When (001)-oriented polar orthorhombic Hf$_{0.5}$Zr$_{0.5}$O$_{2}$ (space group Pca2_1) between short-circuited tantalum-terminated TaN(111) electrodes (8 cation planes thick, ordered alloy, rock-salt TaN strained to fit the film, abrupt single-domain model, polarization counted from cubic fluorite, with 1/2 N added for each outermost cation at its top interface, polarized toward the top interface, at the interface that the polarization points away from) is calculated with r2SCAN+rVV10 (remark: not checked against measurements; an electrode reconstructed; the film became distorted at an interface), the areal density of O(film)–Ta(electrode) contacts is 22.7 per nm², the shortest O(film)–Ta(electrode) distance is 2.11 Å, the average contact length d$_{avg}$ from oxygen in the film to tantalum in the electrode is 2.19 Å, the areal density of Hf(film)–Ta(electrode) contacts is 12.6 per nm², the shortest Hf(film)–Ta(electrode) distance is 2.92 Å and the average contact length d$_{avg}$ from hafnium in the film to tantalum in the electrode is 3.45 Å.